Calculations on monoclinic Fr$_4$SeS$_5$ (Cm, no. 8) with PET-MAD-S 1.6 (machine-learned potential) yield an atomic volume of 38 Å³ per atom.

With r²SCAN, we obtain for orthorhombic Mg$_2$Al$_2$O$_5$ (Ima2, no. 46) a lowest zone-center optical phonon frequency (negative if imaginary) of -216.5 1/cm, a relative permittivity ε$_r$ (electronic contribution, averaged over directions) of 2.993 and a n$_{avg}$ (long-wavelength limit, mean over directions) of 1.730.

Calculations on orthorhombic MgZnSe$_2$ (Pmc2$_1$, no. 26) with PET-MAD-S 1.6 (machine-learned potential) yield an atomic volume of 25 Å³ per atom.

With PBEsol, we obtain for Rb2PbCd2Se4 (C2/m) an atomic volume of 30 Å³ per atom.

With HSEsol, we obtain for rhombohedral Sn$_3$C (R$\bar{3}$m, no. 166) a calculated band gap of 0.0 eV.

With TM, we obtain for chalcopyrite BeGeN$_2$ (+0.8% biaxial strain parallel to (001)) an elastic strain energy of 1.056 meV/atom and an average in-plane normal stress (+ tensile, − compressive) of 2.362 GPa.

With PBEsol, we obtain for wurtzite GaN (P63mc) (+4.5% shear strain between [11-20] and [1-100]) an elastic strain energy of 7.764 meV/atom and a shear stress of 4.859 GPa.

Calculations on orthorhombic Sn$_3$HfO$_8$ (Cmmm, no. 65) with HSE06 yield a calculated band gap of 3.7 eV.

With optB86b-vdW, we obtain for triclinic Ag$_2$AlGaS$_2$Te$_2$ (P1, no. 1) a m$_h$* (harmonic average over directions) of 0.265 m₀.

Calculations on Ba4SnSiTe8 (Pm) with PBEsol yield an atomic volume of 37 Å³ per atom.

Calculations on trigonal Cd$_3$HgS$_2$Se$_2$ (P3m1, no. 156) with PBEsol yield a lowest zone-center optical phonon frequency (negative if imaginary) of 22.36 1/cm, an orientation-averaged phonon thermal conductivity at 300 K of 1.944 W/m·K, a κ$_L$ perpendicular to c at 300 K of 2.279 W/m·K, a c-axis κ$_{lat}$ at 300 K of 1.276 W/m·K and an average κ$_L$ at 300 K (isotopically pure) of 1.979 W/m·K.

With MACE-MPA-0 (machine-learned potential), we obtain for tetragonal Mg$_4$SnSb (P4/mmm, no. 123) a bulk modulus B of 40 GPa.